DFT results

r²SCAN gives the Cu-doped (10-12)[1-210] symmetric tilt GB in hcp Ru (one solute atom per 0.69 nm²) (remark: only its sign was checked against measurements) a Rice-Wang change in the work of separation per solute atom (negative if embrittling) (solute at its most stable site on either fracture surface) of -0.72 eV and a change in the work of separation per area (solute at its most stable site on either fracture surface) of -0.17 J/m².

GGA-PBEsol gives Ag solute atom at the Σ9 (114) symmetric tilt grain boundary about the [1-10] axis in body-centred cubic Mo (one solute atom per 0.84 nm²) (remark: only its sign in r2SCAN was checked against measurements) a Rice-Wang change in the work of separation per solute atom (negative if embrittling) (solute left where the cleavage finds it) of -0.94 eV.